crystal, symmetry, system, method, remark, result, measured
gas-phase reaction AlCl2(O2CH) → AlCl2 + O2CH, -, -, a collision-limit estimate on ωB97M-V//PBE0-D3(BJ), not checked against measurements, log10 of an upper bound on the high-pressure rate constant in s⁻¹ (200 °C) -44.0; log10 of an upper bound on the high-pressure rate constant in s⁻¹ (300 °C) -32.9; log10 of an upper bound on the high-pressure rate constant in s⁻¹ (400 °C) -25.1, -
a-In-Zn-O (cation ratio In:Zn = 1:3), -, "In atom (bonded to 5 O; 2.82 Å from the defect) at an O vacancy (charge +2; the missing O was bonded to 3 In and 1 Zn; nearest metals Zn at 1.7 Å, In at 2.6 Å, In at 2.7 Å, In at 2.8 Å and Zn at 3.2 Å)", LAK on r2SCAN geometries, "such values missed their lab check, which had only other elements; a learned potential made the glass; includes a lasting rearrangement of the glass", quadrupole coupling C_Q of ¹¹⁵In 252 MHz, -
bare TiN(100), -, surface Ti atom (bonded to 6 N; 2.2 Å below the surface's top heavy atom; one of 13 alike), r2SCAN on r2SCAN+rVV10 geometries, -, "Bader charge of Ti (ground state) 1.75 e; Bader charge of Ti (with the core hole, counting its charge) 1.37 e", -
ferroelectric LiNbO₃, R3c, "Mo-for-Li substitution (MoLi), μ_i = μ_i(pure element) for every species", rev-vdW-DF2 with HSE06 band edges, an unsure finite-size correction; not checked against measurements, formation energy with Fermi level in mid gap -0.51 eV; most stable charge with Fermi level in mid gap 5 e, -
fivefold-coordinated site on ScF₃(100), -, "reaction Sc(acac)2* + F* + Sn(acac)2(g) → Sc(acac)3* + SnF(acac)(g) at a top Sc atom (originally bonded to 5 F), in-plane supercell area: 1.62 nm2", ωB97M-V//r2SCAN+rVV10, not checked against measurements; a state may be metastable; crowded by its periodic images; includes a rearrangement of the surface, reaction energy of the ligand's uptake 1.48 eV, -
monoclinic β-Ga₂O₃ (C2/m) with 2.5% of the Ga atoms replaced by Ce (9.5×10²⁰ cm⁻³), -, "periodically repeated neutral dopants, site with 6 O neighbors, r2SCAN lattice constants of the pristine host, no SOC", LAK on r2SCAN geometries, "not checked against measurements; dopant states pin the Fermi level, so the carrier count is an estimate", mean energy of the minority-spin Ce f level in the conduction band (above the valence band edge) 6.16 eV; bottom of the minority-spin Ce f level in the conduction band (above the valence band edge) 5.87 eV; top of the minority-spin Ce f level in the conduction band (above the valence band edge) 6.80 eV; filling of the minority-spin Ce f level in the conduction band 0.0 %; share on Ce of the minority-spin Ce f level in the conduction band 78 %, -
elementary step CH₃C(CH₂)CH₂* + * → CH₃C(CH)CH₂* + H* on Al₃Ta(110) with Al termination, -, -, harmonic transition-state theory on rev-vdW-DF2, this method missed its lab check on barriers; a lower minimum than the products' lies just after the saddle, "log10 of the backward rate constant in s⁻¹ (300 °C, per site at unit coverages) 11.5", -
Ge(NH₂)₃ + Cl⁻ channel of DEA to gaseous GeCl(NH₂)₃, -, -, PBE0-D3(BJ)//ωB97X-D3(BJ), not checked against measurements, thermochemical threshold energy at 0 K 0.68 eV, -
aqueous Si-Si bond oxidation with H₂O₂ as the oxidant in the SiH(GeH₃)₂-SiH₃ cluster used to model SiGe, -, "3 additional explicit water molecules, 1 M etchant, single-step oxidation", LC-ωPBE-D3(BJ)/SMD//B3LYP-D4, this method missed its lab check, "Gibbs energy barrier at 25 °C (largest rise from the reactants or any minimum reached first) 153.2 kJ/mol; log10 of the Eyring rate per bond in s⁻¹ (25 °C, 1 mol/L of etchant) -14.0", -
reaction Rh(CO)* → Rh* + CO* on Rh(111) precovered with 9.9 AlCl per nm², -, periodic surface cell of 1.01 square nanometres, RPBE//rev-vdW-DF2, -, "energy of the transition state less that on the clean surface, both relative to the gas 1.25 eV", -
an isolated pair of neutral Cd and Te atoms, -, "lowest electronic state found, spin-unrestricted", scalar-relativistic r2SCAN, -, net number of unpaired spins (0.8 Å apart) 2; net number of unpaired spins (1 Å apart) 0.00; net number of unpaired spins (1.1 Å apart) 0.00; net number of unpaired spins (1.2 Å apart) 0.00; net number of unpaired spins (1.3 Å apart) 0.00; net number of unpaired spins (1.4 Å apart) 0.00, -
bare W(110), -, "reaction Ru(tmm)(CO)3 → Ru(tmm)(CO)2* + CO* (Ru(tmm)(CO)3 = tricarbonyl(trimethylenemethane)ruthenium) at a full inhibitor layer of (dimethylamino)trimethylsilane (bound by SiMe3(NMe2) → SiC5H14N* + ½ H2; 2.0 per nm²), 1.48 nm² cell, gas at 10 Pa", transition-state theory on rev-vdW-DF2//r2SCAN+rVV10, "not checked against measurements; from a constrained structure, not a true saddle; the inhibitors move aside, over an unknown barrier; the rate leaves out the wait in a deeper state, so may be far too fast; the top may be a constrained point on the way into the layer; with estimated vibrations", log10 of the rate constant of the reaction from the adsorbed state in s⁻¹ (250 °C) -3.8, -
gas-phase reaction MoO2Br2 + SiH3OH → MoO(OSiH3)(OH)Br2, -, "second reactant: a molecular model of a lone silanol, in its smallest model; surface modeled: silica", r2SCAN-D4//ωB97X-D3(BJ), not checked against measurements, reaction enthalpy at 298 K -26.1 kJ/mol, -
rhombohedral YOF, R-3m, interstitial As, DD-RSH-CAM, the guest may have taken a host atom's site, "distance from the As atom to its nearest neighbour, O (charge +5) 1.66 Å; distance from the As atom to its nearest neighbour, O (charge +3) 1.75 Å; distance from the As atom to its nearest neighbour, Y (charge -3) 2.55 Å", -
gaseous MoO2Cl2(C2H4), -, -, PBE0-D3(BJ), -, Mo-O distance (centre to ligand) 1.661 Å; Mo-Cl distance (centre to ligand) 2.254 Å; shortest Mo-C distance (centre to ligand) 3.518 Å; longest Mo-C distance (centre to ligand) 3.622 Å; intrinsic atomic orbital charge on the central Mo 1.57 e; Bader charge on the central Mo 2.49 e, -
the gas-phase reaction Ti(NMe2)(OH)3 → Ti(NMe2)(OH)2 + OH, -, -, a collision-limit estimate on ωB97M(2)//PBE0-D3(BJ), not checked against measurements, log10 of an upper bound on the high-pressure rate constant in s⁻¹ (200 °C) -31.6; log10 of an upper bound on the high-pressure rate constant in s⁻¹ (300 °C) -23.1; log10 of an upper bound on the high-pressure rate constant in s⁻¹ (400 °C) -17.1, -
Ni2 Si1 (102), Pnma, "outer planes as cut: Ni2/Ni/Ni/Si at depths of 0.0/0.5/0.9/1.1 Å, axes: 5.0 × 3.7 × 7.0 Å", RPBE//rev-vdW-DF2, not checked against measurements, work function 4.53 eV, Ni2 Si1 (Pnma): work function 4.94 eV
amorphous InGaZnO_x (In/Ga/Zn molar ratio 1/1/2), -, "O atom (bonded to 2 In and 2 Zn; 3.36 Å from the defect) at an O vacancy holding one H (charge +1; as H on metal; the missing O was bonded to 1 Ga and 2 Zn; nearest metals Ga at 1.8 Å, Zn at 2.0 Å, Zn at 2.5 Å, Zn at 3.5 Å and Zn at 3.7 Å)", r2SCAN, "not checked against measurements; a learned potential made the glass; without the cell's charged background, about 0.2 eV higher per unit of positive charge; with the core hole its sign may differ", initial-state O 1s binding-energy shift (relative to its element's mean in the defect-free film) -0.40 eV; initial-state O 1s binding-energy shift (relative to the same atom without the defect) 0.17 eV, -
reaction SnF(OH)₃(g) + e⁻ → SnF(OH)₂⁺(g) + OH(g) + 2e⁻, -, -, ωB97M-V//ωB97X-D3(BJ), not checked against measurements, thermochemical threshold energy at 0 K 12.38 eV, -
bare Ru(0001), -, "dicarbonyl(cyclopentadienyl)(ethyl)ruthenium adsorbed on a full inhibitor layer of bis(dimethylamino)dimethylsilane (bound by SiMe2(NMe2)2 → SiC6H17N2* + ½ H2; 1.9 per nm²), 1.57 nm² cell", rev-vdW-DF2//r2SCAN+rVV10, not checked against measurements, molecular adsorption energy (negative if bound) -0.52 eV, -
gaseous SiMe4, -, name: tetramethylsilane, ωB97X-D3(BJ), -, zero-point energy 4.030 eV, -
amorphous Ga₂O₃, -, "Ga atom (bonded to 5 O at 1.90 to 1.97 Å), pristine structure from quench run 1", r2SCAN with semicore states, such values missed their lab check; a learned potential made the glass, quadrupole coupling C_Q of ⁷¹Ga -13.4 MHz, -
adsorbate-free Si(100) with buckled Si-Si dimers in a p(2×2) arrangement, -, "surface Si atom (bonded to 3 Si, and to Cl of the adsorbate; 0.4 Å below the adsorbate-free surface's top heavy atom; one of 2 alike) beside intact adsorbed ZrCl4, areal coverage of 0.85 per square nanometer", PBEsol ΔSCF on r2SCAN+rVV10 geometries, "its lab check passed, but had no case like this; partly dissociated, with a bond stretched by over 18%; at best metastable, as a reacted form is lower", "core-level Si 2p3/2 binding energy (from the vacuum level of the adsorbate-free surface, calibrated to one measured line) 105.24 eV; core-level Si 2p3/2 binding-energy shift (relative to the substrate's own line) 0.90 eV", -
Ru(C6H6)(chd) adsorbed on Al-terminated RuAl(100), -, "chd: 1,3-cyclohexadiene", r2SCAN+rVV10//rev-vdW-DF2, the same calculation in rev-vdW-DF2 missed its lab check, "adsorption energy (negative if bound) -0.68 eV; formation energy (against Ru(s), CH4(g) and H2(g)) 14.74 eV", -